First-principles data

formula	space group	system	observed	theory	result
NiAs-type TiS	-	+3% strain applied along the [11-20] axis	-	vdW-DF-C09	lowest optical phonon frequency at Γ (imaginary shown as negative) 243.3 cm-1
hexagonal TiSiC₂	P6₃mc	ε_biax = -3% in the (0001) plane, all other strains zero	-	PET-MAD-S 1.6 (machine-learned potential)	lowest optical phonon frequency at Γ (imaginary shown as negative) 118.8 cm-1
trigonal Cd₂MgSeTe₂	P3m1	-	-	PET-OMat-S (machine-learned potential)	lowest optical phonon frequency at Γ (imaginary shown as negative) 27.01 cm-1
ZnSiO₃ ilmenite	-	-	-	DFT-PBE	lowest optical phonon frequency at Γ (imaginary shown as negative) 131.3 cm-1
cubic diamond (C)	-	-1.5% isotropic strain within the (001) plane	unstrained C (diamond, Fd-3m): electronic permittivity 5.5 (300 K), refractive index 2.41 (at 600 nm); unstrained C (graphite, P63/mmc): size of the birefringence 0.5 (single crystal)	PBE+D4	lowest optical phonon frequency at Γ (imaginary shown as negative) 1332 cm-1; mean clamped-ion dielectric constant 5.796; zero-frequency electronic refractive index (directional average) 2.408; Δn (n_e − n_o) 0.043
tetragonal Sc₄Sb₂O	I4/mmm	-	-	MACE-MPA-0 (machine-learned potential)	lowest optical phonon frequency at Γ (imaginary shown as negative) 68.26 cm-1
tetragonal V₃Fe₃Ga₂C₂ (vanadium iron gallium carbide)	P-4m2	-	-	MACE-MPA-0 (machine-learned potential)	lowest optical phonon frequency at Γ (imaginary shown as negative) 72.34 cm-1
SnS (tin sulfide)	-	2D sheet	-	PET-OMat-S (machine-learned potential)	lowest optical phonon frequency at Γ (imaginary shown as negative) 52.20 cm-1
Ga3AlAs4	P3m1	+1.2% uniaxial strain along [0001]	-	SevenNet-0+D3(BJ) (machine-learned potential)	lowest optical phonon frequency at Γ (imaginary shown as negative) 47.92 cm-1
cubic intermetallic W₃Al	Pm-3n	-	-	DFT-PBEsol	lowest optical phonon frequency at Γ (imaginary shown as negative) 126.2 cm-1
trigonal TiSnS₄ (titanium tin sulfide)	P-3m1	-1.6% isotropic strain within the (0001) plane	-	DFT (LDA)	lowest optical phonon frequency at Γ (imaginary shown as negative) 34.77 cm-1
wurtzite SiGe	P63mc	-2.4% uniaxial strain along [0001]	-	DFT-PBE	lowest optical phonon frequency at Γ (imaginary shown as negative) 61.03 cm-1
monoclinic Ni₃PdGe₂Si₂	Pm	-	-	SevenNet-l3i5 (machine-learned potential)	lowest optical phonon frequency at Γ (imaginary shown as negative) 90.86 cm-1
Ag2S	Pn-3m	-	-	WC	lowest optical phonon frequency at Γ (imaginary shown as negative) -26.53 cm-1
cubic ZrPtSi (zirconium platinum silicide)	F-43m	-	-	DFT-PBE	lowest optical phonon frequency at Γ (imaginary shown as negative) 204.5 cm-1; mean clamped-ion dielectric constant 16.38; zero-frequency electronic refractive index (directional average) 4.047; Δn (n_e − n_o) 0.000
tetragonal SnSrHf₂O₆ (tin strontium hafnium oxide)	P4/mmm	-	-	MACE-MPA-0 (machine-learned potential)	lowest optical phonon frequency at Γ (imaginary shown as negative) -139.3 cm-1